DFT results

Task: estimate the HISS result for a threefold-coordinated Ge atom with one dangling bond and three Ge neighbours, near the interface between GeO$_{2}$ and Ge(001) (Ge side of interface 2, d = 1.4 Å) (remark: one site in one model; one charge is only metastable; the same calculation in HSE06 failed its lab check on Si and SiC).
Answer: ε(+1/0) − E$_{VBM}$, Ge -0.30 eV